the iron–nickel neutral-atom pair in isolation (collision treated classically, repulsive wall only, lowest state found, as a function of relative translational energy) was studied in scalar-relativistic r²SCAN (remark: not checked against measurements), where its σMT(E = 100 eV) equals 3.08 Å², its σMT(E = 300 eV) equals 1.92 Å², its σMT(E = 1000 eV) equals 1.05 Å² and its σMT(E = 3000 eV) equals 0.558 Å².